DFT results

## disilicon dinitride oxide [Cmc21], Bi at the Si position, total spin moment of 1 μB in the -2 charge state and 0 μB in the -3 charge state, with a metastable structure in the -2 charge state
DD-r²SCAN results
remark: it has rearranged away from the named sites; one charge is never the lowest (negative U); the same atoms are lower as another defect
(2−/3−) defect level above the top of the valence band: 6.39 eV
(2−/3−) defect level below the bottom of the conduction band: 1.66 eV